First-principles data

Cu4Cd2SnSiS2Se6 in Cm was studied in DFT (PBEsol), where its ΔE$_{mix}$ vs. Cm Cu$_{2}$CdSnSSe$_{3}$ and Cm Cu$_{2}$CdSiSSe$_{3}$ equals 8.753 meV/atom.